Computed values

Task: estimate the r2SCAN+rVV10 shifted to the HSE06 gap result for Cl₄CsHgRb (#11).
Answer: refractive index at 50° from [001] at a wavelength of 589 nm 1.74, b-axis refractive index at 589 nm 1.76 and refractive index for 589 nm light polarised at an angle of 27° to the a-axis 1.77

Task: estimate the r2SCAN+U+rVV10 shifted to the HSE06 gap result for CdCl₆NiRb (#5).
Answer: refractive index for 589 nm light polarised at an angle of 25° to the a-axis 1.56, b-axis refractive index at 589 nm 1.99 and refractive index at 22° from [001] at a wavelength of 589 nm 1.76

Q: What does r2SCAN+rVV10 shifted to the HSE06 gap give for F₆HgPTl (#8)?
A: The refractive index for 589 nm light polarised parallel to the c-axis is 1.75, the b-axis refractive index at 589 nm is 2.00 and the n_a(589 nm) is 2.10.

Task: estimate the r2SCAN+U shifted to the HSE06 gap result for GeO₄V (#109).
Answer: ordinary index n_o at 589 nm (E ⊥ c) 2.41 and refractive index for 589 nm light polarised parallel to the c-axis 2.47

Q: What does r2SCAN+rVV10 shifted to the HSE06 gap give for AsSe (arsenic monoselenide) (#19)?
A: The n_a(589 nm) is 3.90, the b-axis refractive index at 589 nm is 4.29 and the refractive index for 589 nm light polarised parallel to the c-axis is 3.38.
Experiment gives AsSe (amorphous) a refractive index of 2.7 (film, at 1240 nm, annealed at 150 C, transmission interference fringes) and a refractive index of 2.632 (film, at 1240 nm, as evaporated, transmission interference fringes).

Task: estimate the r2SCAN+rVV10 shifted to the HSE06 gap result for C6H8BaN6O8 (P-1).
Answer: refractive index for 589 nm light polarised at an angle of 37° to the a-axis 1.49, refractive index at 25° from [001] at a wavelength of 589 nm 1.81 and n (λ = 589 nm, E at 49° to b) 1.88

Task: estimate the r2SCAN shifted to the HSE06 gap result for Ag₂Al₂GeS₆ (#12).
Answer: b-axis refractive index at 589 nm 2.68, principal refractive index at 589 nm (axis close to the bc-plane normal) 2.69 and refractive index at 10° from [001] at a wavelength of 589 nm 2.74

Task: estimate the r2SCAN shifted to the HSE06 gap result for Cd₂P₂Sr (#164).
Answer: ordinary index n_o at 589 nm (E ⊥ c) 3.63 and refractive index for 589 nm light polarised parallel to the c-axis 3.51

Q: What does r2SCAN shifted to the HSE06 gap give for AuCuGa₂O₄ (#187)?
A: The ordinary index n_o at 589 nm (E ⊥ c) is 2.65 and the refractive index for 589 nm light polarised parallel to the c-axis is 2.22.

Task: estimate the r2SCAN+rVV10 shifted to the HSE06 gap result for Cl₈Li₂NpSr (#10).
Answer: refractive index for 589 nm light polarised at an angle of 42° to the a-axis 1.72, b-axis refractive index at 589 nm 1.75 and refractive index at 39° from [001] at a wavelength of 589 nm 1.79

Task: estimate the r2SCAN+rVV10 shifted to the HSE06 gap result for C18H4F10N2O (P1).
Answer: refractive index at 41° from [001] at a wavelength of 589 nm 1.55, n (λ = 589 nm, E at 6° to b) 1.92 and refractive index for 589 nm light polarised at an angle of 42° to the a-axis 3.58

Task: estimate the r2SCAN shifted to the HSE06 gap result for Cs2Ru(NO)Cl5·2H2O (P21/c).
Answer: refractive index at 15° from [001] at a wavelength of 589 nm 1.76, b-axis refractive index at 589 nm 1.81 and refractive index for 589 nm light polarised at an angle of 29° to the a-axis 1.87

Q: What does r2SCAN shifted to the HSE06 gap give for ClH₂O₆RbSe₂Zn (#13)?
A: The refractive index for 589 nm light polarised at an angle of 24° to the a-axis is 1.70, the b-axis refractive index at 589 nm is 1.71 and the refractive index at 11° from [001] at a wavelength of 589 nm is 1.77.

Q: What does r2SCAN+rVV10 shifted to the HSE06 gap give for AuCCs₅O₅ (#25)?
A: The n_a(589 nm) is 1.69, the b-axis refractive index at 589 nm is 1.85 and the refractive index for 589 nm light polarised parallel to the c-axis is 1.74.

Q: What does r2SCAN+U+rVV10 shifted to the HSE06 gap give for CdF₈H₂Mn (#12)?
A: The b-axis refractive index at 589 nm is 1.52, the refractive index for 589 nm light polarised at an angle of 6° to the a-axis is 1.57 and the refractive index at 589 nm for light polarized nearly perpendicular to the ab plane is 1.63.

Q: What does r2SCAN shifted to the HSE06 gap give for Ba₅O₂₁Si₈ (#15)?
A: The b-axis refractive index at 589 nm is 1.62, the refractive index for 589 nm light polarised at an angle of 3° to the a-axis is 1.62 and the refractive index at 589 nm for light polarized nearly perpendicular to the ab plane is 1.64.

Q: What does r2SCAN+rVV10 shifted to the HSE06 gap give for K₃PuS₆Y₂ (#12)?
A: The refractive index at 589 nm for light polarized nearly perpendicular to the ab plane is 2.04, the refractive index for 589 nm light polarised at an angle of 4° to the a-axis is 2.20 and the b-axis refractive index at 589 nm is 2.20.

Task: estimate the r2SCAN+rVV10 shifted to the HSE06 gap result for C₁₁H₉N₃O₂ (#4).
Answer: b-axis refractive index at 589 nm 1.71, refractive index for 589 nm light polarised at an angle of 30° to the a-axis 1.94 and refractive index at 27° from [001] at a wavelength of 589 nm 3.06

Q: What does r2SCAN shifted to the HSE06 gap give for O₆RhRuTa (#102)?
A: The ordinary index n_o at 589 nm (E ⊥ c) is 3.90 and the refractive index for 589 nm light polarised parallel to the c-axis is 2.88.

Task: estimate the r2SCAN+rVV10 shifted to the HSE06 gap result for Br₆CaTlTm (#163).
Answer: ordinary index n_o at 589 nm (E ⊥ c) 1.92 and refractive index for 589 nm light polarised parallel to the c-axis 1.91

Q: What does r2SCAN shifted to the HSE06 gap give for H₃ISr₂ (#164)?
A: The ordinary index n_o at 589 nm (E ⊥ c) is 2.12 and the refractive index for 589 nm light polarised parallel to the c-axis is 2.09.

Q: What does r2SCAN shifted to the HSE06 gap give for F₆HgIrRb (#149)?
A: The ordinary index n_o at 589 nm (E ⊥ c) is 2.19 and the refractive index for 589 nm light polarised parallel to the c-axis is 1.55.

Task: estimate the r2SCAN shifted to the HSE06 gap+SOC result for Br₈LaNaPb₂ (#10).
Answer: refractive index at 38° from [001] at a wavelength of 589 nm 2.11, refractive index for 589 nm light polarised at an angle of 38° to the a-axis 2.14 and b-axis refractive index at 589 nm 2.15

Q: What does r2SCAN shifted to the HSE06 gap give for Ba₃NaNd₃O₂₀Si₆ (#40)?
A: The n_a(589 nm) is 1.69, the b-axis refractive index at 589 nm is 1.70 and the refractive index for 589 nm light polarised parallel to the c-axis is 1.70.

Task: estimate the r2SCAN+U+rVV10 shifted to the HSE06 gap result for Cl₆H₄NW (#15).
Answer: refractive index for 589 nm light polarised parallel to the c-axis 2.35, b-axis refractive index at 589 nm 2.37 and index of refraction for 589 nm light polarized perpendicular to the bc-plane 2.53

Q: What does r2SCAN shifted to the HSE06 gap give for GdSbO4 (P21/c)?
A: The refractive index for 589 nm light polarised at an angle of 19° to the a-axis is 1.98, the refractive index at 28° from [001] at a wavelength of 589 nm is 2.02 and the b-axis refractive index at 589 nm is 2.03.

Task: estimate the r2SCAN+rVV10 shifted to the HSE06 gap result for C₆H₄N₂S₂ (#14).
Answer: b-axis refractive index at 589 nm 1.71, refractive index at 56° from [001] at a wavelength of 589 nm 2.08 and refractive index for 589 nm light polarised at an angle of 19° to the a-axis 2.34

Task: estimate the r2SCAN+U+rVV10 shifted to the HSE06 gap result for NH₄Co(HCO₂)Cl₂ (#15).
Answer: principal refractive index at 589 nm (axis close to the bc-plane normal) 1.65, b-axis refractive index at 589 nm 1.66 and refractive index at 7° from [001] at a wavelength of 589 nm 1.79

Q: What does r2SCAN+U shifted to the HSE06 gap give for FeMgO₁₄P₄V (#1)?
A: The n (λ = 589 nm, E at 50° to b) is 1.69, the refractive index at 44° from [001] at a wavelength of 589 nm is 1.76 and the refractive index for 589 nm light polarised at an angle of 42° to the a-axis is 1.78.

Q: What does r2SCAN+U+rVV10 shifted to the HSE06 gap give for Br₃LiMn (#11)?
A: The refractive index at 28° from [001] at a wavelength of 589 nm is 1.91, the refractive index for 589 nm light polarised at an angle of 29° to the a-axis is 1.93 and the n (λ = 589 nm, E at 5° to b) is 1.93.

Task: estimate the r2SCAN+rVV10 shifted to the HSE06 gap result for C₁₀H₁₆N₄O₂ (#2).
Answer: refractive index for 589 nm light polarised at an angle of 27° to the a-axis 1.55, n (λ = 589 nm, E at 59° to b) 1.75 and n (λ = 589 nm, E at 39° to b) 1.82

Q: What does r2SCAN+U shifted to the HSE06 gap give for AlF₆InMn (#149)?
A: The ordinary index n_o at 589 nm (E ⊥ c) is 1.60 and the refractive index for 589 nm light polarised parallel to the c-axis is 1.57.